| crystal | symmetry | theory | remark | highest Γ-point phonon frequency [cm^-1] |
|---|---|---|---|---|
| KTlH2Cl4 | I422 | DFT-PBEsol | without LO-TO splitting | 978 |